Computed values

In$_3$GaAs$_2$Bi$_2$ in R3m, No. 160 by PET-OMAD-S (machine-learned potential) → formation enthalpy -0.04 eV atom⁻¹
AlB3P4 in Amm2 by rVV10 → formation enthalpy 0.13 eV atom⁻¹
ordered GeSe$_{0.75}$Te$_{0.25}$ in Pm, No. 6 by rev-vdW-DF2 → formation enthalpy -0.19 eV atom⁻¹
HfTiW2Mo2 in Imm2 by DFT-LDA (remark: doubtful: it includes the strain energy of another functional's geometry) → formation enthalpy -0.06 eV atom⁻¹
CsBe$_3$CoF$_9$ in P$\bar{6}$c2, No. 188 by PBE+U → formation enthalpy -3.27 eV atom⁻¹
ordered Hf$_{0.5}$Zr$_{0.5}$O$_2$ in P$\bar{4}$m2, No. 115 by vdW-DF-cx → formation enthalpy -3.71 eV atom⁻¹
CsBrF in I4/mmm, No. 139 by DFT-LDA → formation enthalpy -2.11 eV atom⁻¹
La2YTi3O9 in P4/mmm by GGA-PBE → formation enthalpy -3.10 eV atom⁻¹
Cs$_2$PbSnBr$_5$Cl in Amm2, No. 38 by MACE-MPA-0 (machine-learned potential) → formation enthalpy -1.45 eV atom⁻¹
SnPtS$_4$ in P3m1, No. 156 by PET-OMat-S+D3(BJ) (machine-learned potential) → formation enthalpy -0.50 eV atom⁻¹
CaHgBi in F-43m by GGA-PBEsol → formation enthalpy -0.46 eV atom⁻¹
Si$_3$Sb$_4$ in Fd$\bar{3}$m, No. 227 by GGA-PBEsol → formation enthalpy 0.34 eV atom⁻¹
zinc blende aluminium arsenide by PET-OMat-S (machine-learned potential) → formation enthalpy -0.48 eV atom⁻¹ [expt.: formation enthalpy -29 kcal/mol, or -0.629 eV/atom]
Ca$_3$Cd$_8$ in Im$\bar{3}$m, No. 229 by MACE-MPA-0 (machine-learned potential) → formation enthalpy -0.24 eV atom⁻¹
rock salt chromium(III) nitride by BLYP (remark: not the ground state; doubtful) → formation enthalpy -0.35 eV atom⁻¹ [expt.: formation enthalpy -29 kcal/mol (298 K)]
In2PAs in R3m by WC → formation enthalpy -0.20 eV atom⁻¹
CdSnO$_2$ in P4mm, No. 99 by rSCAN (remark: doubtful: it includes the strain energy of another functional's geometry) → formation enthalpy -1.15 eV atom⁻¹
TaNbS$_2$Te$_2$ in P3m1, No. 156 by rev-vdW-DF2 → formation enthalpy -0.77 eV atom⁻¹
Li$_2$BiCl$_5$ in I4/m, No. 87 by AM05 → formation enthalpy -1.38 eV atom⁻¹
NbPdGe in P4/nmm, No. 129 by PET-OMat-S (machine-learned potential) → formation enthalpy -0.29 eV atom⁻¹
EuMn$_2$CoGa$_2$ in P6/mmm, No. 191 by PBE+U → formation enthalpy -0.09 eV atom⁻¹
Ga$_3$Al$_2$InN$_6$ in P31m, No. 157 by DFT-LDA (remark: doubtful: it includes the strain energy of another functional's geometry) → formation enthalpy -0.95 eV atom⁻¹
TaNbMo2Al12 in Pmmm by PET-OMat-S (machine-learned potential) → formation enthalpy -0.33 eV atom⁻¹
SiHfS4 in Cmmm by PET-OMAD-S (machine-learned potential) → formation enthalpy -0.94 eV atom⁻¹
Pb$_2$SnCd$_2$Se$_5$ in R3m, No. 160 by GGA-PBEsol → formation enthalpy -0.49 eV atom⁻¹
YAlO3 in Imma by AM05 (remark: doubtful: it includes the strain energy of another functional's geometry) → formation enthalpy -3.38 eV atom⁻¹ [expt.: YAlO3 (perovskite, Pnma): formation enthalpy -1813.4 kJ/mol (298 K)]
t-platinum dibismuthide by GGA-PBEsol (remark: doubtful: it includes the strain energy of another functional's geometry) → formation enthalpy -0.23 eV atom⁻¹
PdPtS4O10 in P-1 by rVV10 → formation enthalpy -0.94 eV atom⁻¹
hafnium(IV) silicate in Ima2, No. 46 by DFT-LDA → formation enthalpy -3.28 eV atom⁻¹ [expt.: HfSiO4 (hafnon (zircon structure), I41/amd): formation enthalpy -2050.6 kJ/mol (298 K, drop solution calorimetry)]
BaSrHfZrO$_6$ in F$\bar{4}$3m, No. 216 by SevenNet-0 (machine-learned potential) → formation enthalpy -3.33 eV atom⁻¹
bismuth antimonide in F$\bar{4}$3m, No. 216 by AM05 → formation enthalpy 0.28 eV atom⁻¹
Nb$_2$AlC MAX phase in P6$_3$/mmc, No. 194 by GGA-PBE → formation enthalpy -0.59 eV atom⁻¹